Calculated properties

compound & space group & case & method & remark & volume [Å³/atom] \\
\hline
Cd4BeSeTe4 & R3m & - & DFT-PBEsol & - & 30 \\
Mg$_{2}$CdHgTe$_{4}$ & Pm, no. 6 & - & DFT-PBEsol & - & 33 \\
ScAgZnAl & F$\bar{4}$3m, no. 216 & under biaxial strain of +2% in the (001) plane & MACE-MPA-0 (machine-learned potential) & - & 17 \\
Cd$_{3}$Zn$_{2}$Al & Cmmm, no. 65 & - & DFT-HSE06 & - & 20 \\
Sr$_{5}$SSe$_{4}$ & I4/mmm, no. 139 & external pressure of 1 GPa & DFT-PBEsol & - & 29 \\
Sc$_{3}$CoPt$_{2}$ & P4/mmm, no. 123 & - & DFT-r2SCAN & doubtful & 17 \\
NaBrCl2 & R-3m & - & PET-MAD-S 1.6 (machine-learned potential) & doubtful: it relaxed to a cell whose proportions differ from the given one's by over 8% & 26 \\
Hf$_{2}$TaIr & P4/mmm, no. 123 & - & DFT-HSE06 & - & 19 \\
Cd5Hg3S8 & P3m1 & -2% biaxial strain in the (0001) plane & Stillinger-Weber (force field) & - & 24 \\
Ca2PdPtN2 & Pmmm & - & DFT-PBEsol & - & 16 \\
Hf$_{2}$Rh & P$\bar{3}$m1, no. 164 & - & MS1 & - & 18 \\
Au$_{4}$AgSn$_{3}$ & Pmm2, no. 25 & - & r2SCAN+SOC & - & 22 \\
Zr$_{2}$AuGa & Cmmm, no. 65 & - & DFT-r2SCAN & - & 19 \\
Sc$_{6}$SnSi$_{2}$Te$_{3}$ & C2/m, no. 12 & - & DFT-r2SCAN & - & 24 \\
AlGa$_{3}$Te$_{4}$ & Pm$\bar{3}$m, no. 221 & - & PET-MAD-S 1.6 (machine-learned potential) & - & 25 \\
tungsten difluoride dioxide (WO$_{2}$F$_{2}$) & Pmc2$_{1}$, no. 26 & - & rVV10 & - & 20 \\